Simulation summary

When substitutional C on an O site near the amorphous SiO$_2$/amorphous InGaZnO$_4$ interface (2.5 Å from interface 2 on the amorphous InGaZnO$_4$ side) is calculated with TASK (remark: one site in one model; shallow levels aren't counted; includes a wider rearrangement of the stack; its depth differs with its charge), the stable defect charge at E$_F$ − E$_V$ = 0, with E$_V$ that of a-InGaZnO$_4$ is 6 e and the q(E$_F$ = E$_{CBM}$), a-InGaZnO$_4$ is -2 e.